bare W(110), dichlorobis(cyclopentadienyl)hafnium adsorbed on a full inhibitor layer of (dimethylamino)trimethylsilane (bound by SiMe3(NMe2) → SiC5H14N* + ½ H2; 2.0 per nm²), less one molecule per cell,, 1.48 nm² cell by r2SCAN+rVV10 -> shortest adsorbate–surface Cl–W distance (Cl of the adsorbate, W of the surface) 2.52 Å, Δz of the precursor's Hf from the undisturbed layer's top heavy atom, positive above it -1.6 Å, net QTAIM (Bader) charge of the adsorbed species -0.51 e